Calculated properties

HSE06 (partly with r2SCAN force constants) + T-matrix and Boltzmann transport predicts that tantalum at a substitutional site in Si (neutral, 1 unpaired electron, 1e20 defects/cm³) (remark: the same calculation in r2SCAN missed its lab check; leaves out scattering by the defect's spin or reorientation; rough, as its electronic state depends on the k-points) has an average inverse relaxation time for phonon-defect scattering at 1 THz of 1.8 ns⁻¹, an average inverse relaxation time for phonon-defect scattering at 1.5 THz of 25 ns⁻¹, an average inverse relaxation time for phonon-defect scattering at 2 THz of 770 ns⁻¹, an average inverse relaxation time for phonon-defect scattering at 3 THz of 130 ns⁻¹, an average inverse relaxation time for phonon-defect scattering at 4 THz of 190 ns⁻¹ and an average inverse relaxation time for phonon-defect scattering at 6 THz of 120 ns⁻¹.
HSE06 (partly with r2SCAN force constants) + T-matrix and Boltzmann transport predicts that a potassium-on-silicon substitution in beta-SiC (charge +1, 2 unpaired electrons, no free-carrier scattering, 1e20 defects/cm³) (remark: the same calculation in r2SCAN missed its lab check on dopants that give free carriers; the defect's scattering is probably a little low; leaves out scattering by the defect's spin or reorientation) has an average inverse relaxation time for phonon-defect scattering at 2 THz of 0.95 ns⁻¹, an average inverse relaxation time for phonon-defect scattering at 3 THz of 8.2 ns⁻¹, an average inverse relaxation time for phonon-defect scattering at 4 THz of 130 ns⁻¹, an average inverse relaxation time for phonon-defect scattering at 6 THz of 100 ns⁻¹, an average inverse relaxation time for phonon-defect scattering at 8 THz of 120 ns⁻¹ and an average inverse relaxation time for phonon-defect scattering at 12 THz of 100 ns⁻¹.
r2SCAN + T-matrix and Boltzmann transport gives Ru on Al's site in wurtzite AlN (P63mc) (charge +1, no free-carrier scattering, 1e20 defects/cm³) (remark: this method missed its lab check on dopants that give free carriers; the defect's scattering is probably a little low) an average inverse relaxation time for phonon-defect scattering at 2 THz of 4.4 ns⁻¹, an average inverse relaxation time for phonon-defect scattering at 3 THz of 200 ns⁻¹, an average inverse relaxation time for phonon-defect scattering at 4 THz of 190 ns⁻¹, an average inverse relaxation time for phonon-defect scattering at 6 THz of 91 ns⁻¹, an average inverse relaxation time for phonon-defect scattering at 8 THz of 84 ns⁻¹ and an average inverse relaxation time for phonon-defect scattering at 12 THz of 88 ns⁻¹.
r2SCAN + T-matrix and Boltzmann transport gives an arsenic-on-oxygen substitution in α-Al2O3 (charge -1, no free-carrier scattering, 1e20 defects/cm³) (remark: this method missed its lab check on dopants that give free carriers; the defect's scattering is probably a little low) an average inverse relaxation time for phonon-defect scattering at 2 THz of 3.5 ns⁻¹, an average inverse relaxation time for phonon-defect scattering at 3 THz of 55 ns⁻¹, an average inverse relaxation time for phonon-defect scattering at 4 THz of 150 ns⁻¹, an average inverse relaxation time for phonon-defect scattering at 6 THz of 330 ns⁻¹, an average inverse relaxation time for phonon-defect scattering at 8 THz of 230 ns⁻¹ and an average inverse relaxation time for phonon-defect scattering at 12 THz of 250 ns⁻¹.